Computed values

Crystal	Symmetry	System	Theory	Crystallographic density D_x [g/cm3]	avg. NN distance r_NN [Å]	a-axis lattice constant [Å]	b lattice parameter [Å]	c [Å]	β (conventional cell) [°]
CsKPtC2	P2/m	superlattice, 1/1 stacking	r2SCAN meta-GGA	4.821	2.182	5.203	5.450	9.501	90.28